## alpha-arsenic tritelluride (C2/m, No. 12), F_Te, 4i Wyckoff site, 3 As neighbours, mean distance 2.82 Å, chemical potentials set to the elemental phases
HSE06 hybrid DFT results
remark: not checked against measurements
defect formation energy E^f for a mid-gap Fermi level: -2.21 eV
q minimizing the formation energy E_f(q) at EF = Eg/2 above the VBM: 1 e
formation energy at the VBM for charge state +1: -2.59 eV
formation energy at the VBM for charge state -1: -1.56 eV

## pair of neutral Mn and Zr atoms in vacuum, stationary Zr atom bombarded by Mn at the stated lab energy, classical treatment, repulsive wall only, lowest state found
scalar-relativistic r2SCAN results
remark: not checked against measurements
Sn(E = 160 eV): 266 eV Å²
Sn(E = 481 eV): 524 eV Å²
Sn(E = 1602 eV): 1000 eV Å²
Sn(E = 4807 eV): 1550 eV Å²

## a rearranged form of amorphous InGaZnO4 with OH, after adsorbing 1.7 HCl per nm², 1.16 nm² cell
r2SCAN+rVV10 results
remark: a rebuilt layer, which a real surface needn't reach; from a provisional projection; one patch of a glass that a learned potential made
pre-modification mean ICOHP of the back bonds to O that survive, at surface Ga that becomes bonded to 1 added Cl: -6.35 eV
avg. ICOHP (Ga–O back bonds, intact), after modification, surface Ga bound to 1 added Cl: -5.86 eV

## gaseous FeF(CO)2, name: dicarbonylfluoroiron
ωB97X-D3(BJ) results
remark: a ground state's spin is unsure
internuclear separation R(Fe–F): 1.804 angstrom
distance from central Fe to ligand C: 1.935 angstrom
bond angle ∠(C–Fe–C): 108 degrees
θ_min(C–Fe–F): 125 degrees
θ_max(C–Fe–F): 126 degrees